DFT results

beta-silicon carbide, [110], [001] shear strain component = +0.75%; PET-OMat-S (machine-learned potential); energy relative to the unstrained cell 0.433 meV/atom; shear stress 1.762 GPa
β-Ga2O3 in C2/m, -1.5% biaxial strain in the (010) plane; PET-OMAD-S (machine-learned potential); energy relative to the unstrained cell 5.195 meV/atom; mean in-plane stress, positive in tension -5.311 GPa
hexagonal germanium dioxide, -1.5% equibiaxial strain in (0001); PBEsol; energy relative to the unstrained cell 1.316 meV/atom; mean in-plane stress, positive in tension -1.048 GPa
rhombohedral MoLi3O3F3 in R3, +2% equibiaxial strain in (0001); PET-MAD-S 1.6+D3(BJ) (machine-learned potential); energy relative to the unstrained cell 3.667 meV/atom; mean in-plane stress, positive in tension 2.799 GPa
tetragonal AlBAs2 in P-4m2, [001] axis strained uniaxially by -0.8%; MS2; energy relative to the unstrained cell 0.595 meV/atom; uniaxial stress, positive in tension -1.306 GPa
tetragonal SnGaKS4 in I-4, +0.75% equibiaxial strain in (001); r²SCAN; energy relative to the unstrained cell 0.432 meV/atom; mean in-plane stress, positive in tension 0.324 GPa
rhombohedral RhAg2RbF6 in R-3, (11-20) in-plane biaxial strain of +1.6%, no out-of-plane cell relaxation; WC; energy relative to the unstrained cell 2.269 meV/atom; mean in-plane stress, positive in tension 1.305 GPa
Mg2HgZnTe4 in Pmm2, +1.6% biaxial strain in the (100) plane, other dimensions held; MACE-MPA-0 (machine-learned potential); energy relative to the unstrained cell 4.576 meV/atom; mean in-plane stress, positive in tension 1.304 GPa
rhombohedral Pb4SSe2Te in R3m, +1.5% equibiaxial strain in (11-20); PET-OMat-S (machine-learned potential); energy relative to the unstrained cell 2.525 meV/atom; mean in-plane stress, positive in tension 0.792 GPa
monoclinic BiSbSTeSe in Cm, (100) in-plane biaxial strain of +2%, no out-of-plane cell relaxation; vdW-DF; energy relative to the unstrained cell 5.651 meV/atom; mean in-plane stress, positive in tension 1.268 GPa
cubic SnRhZrLi in F-43m, -2.25% equibiaxial strain in (001); SevenNet-l3i5 (machine-learned potential); energy relative to the unstrained cell 2.225 meV/atom; mean in-plane stress, positive in tension -0.883 GPa
rhombohedral BiAuS2 in R-3m, -1.5% equibiaxial strain in (0001); N12; energy relative to the unstrained cell 2.307 meV/atom; mean in-plane stress, positive in tension -0.741 GPa